compound; case; theory; remark; result
clean (001)-oriented monoclinic HfO2 surface; F atom (bonded to C, and to Hf of the surface) of intact adsorbed hexafluoroacetylacetone (enol), surface coverage 0.95 nm⁻²; r2SCAN+rVV10; "the surface is metastable, as it has a lower form; at best metastable, as a reacted form is lower; a bond of the surface opens"; "F–C bond length 1.43 Å; adsorbate–surface F–Hf bond length 2.37 Å; vertical offset Δz from the highest non-H atom of the pre-adsorption surface 1.0 Å"
O-precovered Ru(0001) (0.25 ML, hcp sites, 2×2); F atom (bonded to C, and to Ru of the surface) of intact adsorbed CH2F2, surface coverage 0.99 nm⁻²; r2SCAN+rVV10; -; "F–C bond length 1.41 Å; adsorbate–surface F–Ru bond length 2.38 Å; vertical offset Δz from the highest non-H atom of the pre-adsorption surface 1.2 Å"
hydroxylated (0001) surface of hexagonal La2O3 with 10.0 OH groups per nm²; "F atom (bonded to C; one of 6 alike) of intact adsorbed hexafluoroacetylacetone (enol), surface coverage 0.83 nm⁻²"; r2SCAN+rVV10; "one of several forms of this termination; the surface is metastable, as it has a lower form; a bond of the surface opens"; "F–C bond length 1.33 Å; vertical offset Δz from the highest non-H atom of the pre-adsorption surface 3.3 Å"